DFT results

When α-Dy2O7Si2 is calculated with DFT (r2SCAN), the VB1–VB2 splitting is 0.06 eV.
When BaCl4 (P-1) is calculated with r2SCAN+rVV10, the VB1–VB2 splitting is 0.12 eV.
When MgSb2Se4 (C2/m) is calculated with r2SCAN+rVV10, the VB1–VB2 splitting is 0.38 eV.
We ran r2SCAN+rVV10 on IOPr (P4/nmm) and found that its VB1–VB2 splitting is 0.00 eV.
When AuBr6CuRb2 (I4/mmm) is calculated with r2SCAN+rVV10, the VB1–VB2 splitting is 0.76 eV.
We ran r2SCAN+rVV10 on Tl2Ca(CO3)2 (R-3m) and found that its VB1–VB2 splitting is 0.12 eV.
We ran DFT (r2SCAN) on BaZn2H6 (C2/m) and found that its VB1–VB2 splitting is 0.95 eV.
We ran DFT (r2SCAN) on F6Li2SnZn (R3) and found that its VB1–VB2 splitting is 2.24 eV.
When GeKRbS3 (C2/m) is calculated with r2SCAN+rVV10, the VB1–VB2 splitting is 0.01 eV.
We ran r2SCAN+rVV10 on CsCaTbBr6 (P-31c) and found that its VB1–VB2 splitting is 0.00 eV.
We ran r2SCAN+rVV10 on BiBr6RbSn (P312) and found that its VB1–VB2 splitting is 0.84 eV.
We ran DFT (r2SCAN) on Sr(BrO3)2·H2O (C2/c) and found that its VB1–VB2 splitting is 0.00 eV.